Calculations on the reaction PhCOOH → C7H5O2* + H* (by O-H scission, opening one of the surface's Si-O bonds; PhCOOH = benzoic acid) on a-SiO2 with an OH site density of 4.1 sites/nm² (1.45 nm² cell) with r²SCAN+rVV10 (remark: one patch of a glass that a learned potential made; the slab has a lower form) yield a product-state length of the newly formed H–O bond of 0.98 Å and a product-state length of the newly formed O–Si bond of 1.67 Å.
Calculations on the reaction BuCCH → C6H9* + H* (by C-H scission; BuCCH = 1-hexyne) on amorphous Al2O3 with 7.2 OH per nm² (1.11 nm² cell) with r²SCAN+rVV10 (remark: one patch of a glass that a learned potential made; the slab has a lower form) yield a product-state length of the newly formed H–O bond of 0.98 Å and a product-state length of the newly formed C–Al bond of 1.93 Å.